Simulation summary

At the r²SCAN+rVV10 level, the orthorhombic Ca3Ti2O7(110)/tetragonal Sr3SiO5(110) interface shows a work of separation of 1.37 J m-2, a shortest nearest-neighbour distance across the interface of 1.82 Å and an interface dipole barrier of 2.22 eV.
At the r²SCAN+rVV10 level, the cubic LiF(100)/cubic GaAs(100) interface shows a work of separation of 0.344 J m-2, a shortest nearest-neighbour distance across the interface of 2.24 Å and an interface dipole barrier of -1.42 eV.
At the r²SCAN+rVV10 level, the trigonal PtSe2(0001)/trigonal BaMg2P2(0001) interface (remark: this method failed a lab check: work of separation) shows a work of separation of 0.531 J m-2.
According to r²SCAN+rVV10, the tetragonal Na2HgO2(001)/orthorhombic Rb2ZnCl4(001) interface, fit 2 has a work of separation of 0.266 J m-2, a shortest nearest-neighbour distance across the interface of 2.82 Å and an interface dipole barrier of -0.0871 eV.
At the r²SCAN+rVV10 level, the rhombohedral MoS2(0001)/cubic SrF2(111) interface shows a work of separation of 0.274 J m-2, a shortest nearest-neighbour distance across the interface of 2.91 Å and an interface dipole barrier of 0.0260 eV.
According to r²SCAN+rVV10, the hexagonal LaSeF(10-10)/cubic PrN(100) interface has a work of separation of 0.488 J m-2, a shortest nearest-neighbour distance across the interface of 2.39 Å and an interface dipole barrier of 0.251 eV.
At the r²SCAN+rVV10 level, the tetragonal W5Si3(100)/cubic SiC2N4(100) interface (remark: this method failed a lab check: work of separation) shows a work of separation of 0.610 J m-2.
According to r²SCAN+rVV10, the cubic Pt(111)/orthorhombic Te2SO7(110) interface (remark: this method failed a lab check: work of separation) has a work of separation of 0.946 J m-2.
At the r²SCAN+rVV10 level, P-6m2 WC(10-10) on Fm-3m Ir(110) shows a work of separation of 5.61 J m-2, a shortest nearest-neighbour distance across the interface of 1.96 Å and a contact potential difference of 0.507 eV.
At the r²SCAN+rVV10 level, the cubic LaMg(111)/hexagonal Ru(0001) interface shows a work of separation of 3.11 J m-2, a shortest nearest-neighbour distance across the interface of 2.41 Å and a contact potential difference of -2.64 eV.
According to r²SCAN+rVV10, the orthorhombic Nd2S3(101)/cubic K2Te(110) interface has a work of separation of 0.545 J m-2, a shortest nearest-neighbour distance across the interface of 3.12 Å and an interface dipole barrier of 0.121 eV.
At the r²SCAN+rVV10 level, the cubic AgCl(100)/cubic Si(110) interface, fit 4 shows a work of separation of 1.30 J m-2, a shortest nearest-neighbour distance across the interface of 2.17 Å and an interface dipole barrier of -0.289 eV.
At the r²SCAN+rVV10 level, the rhombohedral Al4C3(0001)/orthorhombic Ca2Si(100) interface shows a work of separation of 0.728 J m-2, a shortest nearest-neighbour distance across the interface of 2.68 Å and an interface dipole barrier of 0.481 eV.
At the r²SCAN+rVV10 level, the cubic PaIr3(100)/tetragonal ZrH2(101) interface shows a work of separation of 4.10 J m-2, a shortest nearest-neighbour distance across the interface of 1.76 Å and a contact potential difference of 1.37 eV.
According to r²SCAN+rVV10, the cubic Co(110)/cubic SrZrO3(110) interface (remark: this method failed a lab check: work of separation) has a work of separation of 2.06 J m-2.
According to r²SCAN+rVV10, the tetragonal BaHI(001)/tetragonal CuGaSe2(110) interface has a work of separation of 0.165 J m-2, a shortest nearest-neighbour distance across the interface of 3.61 Å and an interface dipole barrier of -0.0407 eV.